DFT results

We ran HSEsol on an isolated sheet of GeBiSbTe4 [R3m, No. 160] (2 layers thick) and found that its calculated Eg^dir is 0.747 eV. In experiments on bulk GeBiSbTe4 (trigonal, R-3m), the band gap is 0.2 eV.
We ran PBEsol+SOC on a (0001)-oriented surface of ruthenium (Ru) (8.6 Å thick film) and found that its density of states within about 0.2 eV of the Fermi energy is 1.256 states/eV per atom.
We ran LDA on an isolated sheet of ordered GaTe0.5S0.5 and found that its calculated band gap is 0.88 eV.
When a (110)-oriented surface of TiMoN [I4_1md, No. 109] (5.9 Å thick film) is calculated with optB88-vdW, the surface energy σ is 2.86 J/m².
When a (010) film of CaMgSi (about 9 Å thick, with Li for the outermost Mg) is calculated with GGA-PBEsol, the average nearest-neighbour interatomic distance is 2.779 Å, the separation of the outermost nuclei along the surface normal is 7.489 Å and the minimum distance d_min from a substitution site to any atom in the rest of the slab is 2.753 Å.
When the (001) surface of NaReO4 [I41/a] (8.7 Å film) is calculated with r²SCAN, the ionisation energy is 8.43 eV.
We ran GGA-PBEsol on InGa5N6 [P31m, No. 157] and found that its density ρ is 6.328 g/cm^3, its average nearest-neighbour interatomic distance is 1.958 Å, its a-axis lattice constant is 5.614 Å, its lattice constant c is 5.264 Å, its mean separation ⟨d⟩ between indium and its 4 closest neighbors is 2.138 Å and its mean separation ⟨d⟩ between gallium and its 4 closest neighbors is 1.953 Å.
We ran EAM (force field) on a (101)-oriented surface of tetrataenite (NiFe) (10.1 Å thick film) and found that its surface energy σ is 1.76 J/m².
We ran GGA-PBE on L12 Co3Pd and found that its density of states within about 0.4 eV of the Fermi energy is 1.031 states/eV per atom, its spin polarization ratio near the Fermi energy is -72.37 % and its maximum site-projected spin moment is 1.727 μ_B.
We ran GGA-PBEsol on a (100)-oriented surface of Ni3Sn [Pmmn, No. 59] (8.4 Å thick film) and found that its average nearest-neighbour interatomic distance is 2.517 Å, its geometric slab thickness excluding atomic radii is 6.628 Å and its minimum interatomic distance is 2.487 Å.
When a film with its surfaces parallel to the (0001) planes of Fe3Co2 (~8 Å thick ({111} of the parent cubic lattice), outermost Co replaced by Ni) is calculated with GGA-PBEsol, the E_vac − EF is 4.44 eV.
When a (110)-oriented surface of gallium arsenide (GaAs) (12.2 Å thick film) is calculated with r2SCAN+D3(BJ)+SOC (remark: doubtful: it includes the strain energy of another functional's geometry), the surface energy σ is 0.85 J/m². Experiment gives the (110) surface of GaAs (F-43m) a surface energy of 0.76 J/m² ((110) face, fracture surface energy).